Computed values

We ran r2SCAN on the (100) surface of VMoN [P4/nmm] (5.8 Å film) and found that its E$_{vac}$ − E$_{F}$ is 3.93 eV.
We ran HSE06 on the (001) surface of Ag4SnSe5 [I4/m] (8.2 Å film) and found that its E$_{vac}$ − E$_{F}$ is 5.29 eV.
When a (001)-oriented Zr$_{6}$NbRh$_{5}$ surface [Immm] (20.6 Å film) is calculated with HISS, the E$_{vac}$ − E$_{F}$ is 4.05 eV.
We ran r2SCAN on a (10-10)-oriented V$_{3}$Mo$_{3}$Sb$_{2}$ surface [R32] (4.1 Å film) and found that its E$_{vac}$ − E$_{F}$ is 4.06 eV.
We ran HISS on a (11-20)-oriented BaLa$_{2}$Pt surface [R-3m] (4.2 Å film) and found that its E$_{vac}$ − E$_{F}$ is 2.62 eV.
We ran vdW-DF3-opt2 on a (010)-oriented ordered Si$_{1.5}$Ge$_{0.5}$C surface [Cm] (9.3 Å film) and found that its E$_{vac}$ − E$_{F}$ is 4.66 eV.
When a (010)-oriented RuBiSb surface [P2$_{1}$/c] (10.2 Å film) is calculated with HSE06, the E$_{vac}$ − E$_{F}$ is 4.60 eV.
We ran r2SCAN on the (0001) surface of ZnIr2Sn2 [P-3m1] (11.0 Å film) and found that its E$_{vac}$ − E$_{F}$ is 4.40 eV.
We ran LDA on a (110)-oriented TiTaNbIr surface [F-43m] (8.9 Å film) and found that its E$_{vac}$ − E$_{F}$ is 4.20 eV.
When the (110) surface of CuAu5Sn4 [I4] (5.9 Å film) is calculated with N12, the E$_{vac}$ − E$_{F}$ is 4.00 eV.
When a (110)-oriented Nb$_{5}$Se$_{4}$ surface [I4/m] (7.0 Å film) is calculated with r2SCAN, the E$_{vac}$ − E$_{F}$ is 3.59 eV.
When a (001)-oriented Cr$_{2}$ZrS$_{4}$ surface [C2/m] (10.8 Å film) is calculated with HSE06, the E$_{vac}$ − E$_{F}$ is 4.63 eV.
We ran r2SCAN on a (001)-oriented YNiIn$_{2}$ surface [Cmcm] (14.5 Å film) and found that its E$_{vac}$ − E$_{F}$ is 4.14 eV.
When a (110)-oriented BSi$_{2}$P surface [I-42d] (15.8 Å film) is calculated with r2SCAN (remark: doubtful), the E$_{vac}$ − E$_{F}$ is 4.85 eV.
We ran SOGGA on a (010)-oriented In$_{5}$Se surface [Cm] (5.8 Å film) and found that its E$_{vac}$ − E$_{F}$ is 3.97 eV.
When a nanosheet of TaWSe$_{4}$ [Pmma] (1 layer) is calculated with MS-B86bl, the E$_{vac}$ − E$_{F}$ is 5.25 eV.
We ran r2SCAN+rVV10 on a (100)-oriented TaWMo surface [Fmm2] (7.9 Å film) and found that its E$_{vac}$ − E$_{F}$ is 4.18 eV.
We ran r2SCAN on Bi substituting for Se in a sheet of GaSe (1 in 18) (remark: doubtful) and found that its E$_{vac}$ − E$_{F}$ is 5.65 eV.
When a (110)-oriented WIr surface [P4/mmm] (9.7 Å film) is calculated with GAM, the E$_{vac}$ − E$_{F}$ is 4.60 eV.
We ran MS-B86bl on a slab cut parallel to the (100) plane of V$_{4}$Rh$_{5}$ (about 8 Å thick ({110} on the underlying cubic axes), with Ir for the outermost Rh) and found that its E$_{vac}$ − E$_{F}$ is 4.46 eV.
When a slab cut parallel to the (101) plane of ZrCo$_{2}$Ni$_{4}$ (about 11 Å thick (on the ordered crystal's own axes), with Pd for the outermost Ni) is calculated with r2SCAN, the E$_{vac}$ − E$_{F}$ is 4.73 eV.
When a (010)-oriented MnCu$_{2}$Zn$_{6}$ surface [C2/m] (5.7 Å film) is calculated with PBEsol (remark: not the ground state), the E$_{vac}$ − E$_{F}$ is 4.35 eV.
We ran r2SCAN on a (11-20)-oriented Ni$_{3}$CuAl$_{3}$ surface [R3m] (6.7 Å film) and found that its E$_{vac}$ − E$_{F}$ is 4.35 eV.
When a (101) film of Sc2ZrGa2 (about 12 Å thick (on the ordered crystal's own axes), with In for the outermost Ga) is calculated with PBEsol, the E$_{vac}$ − E$_{F}$ is 3.56 eV.